(100) ferroelectric orthorhombic ZrO2 surface, 10.6 Å film by PBEsol → EA 3.4 eV [measured: ZrO2 (phase not stated): electron affinity 2.5 eV]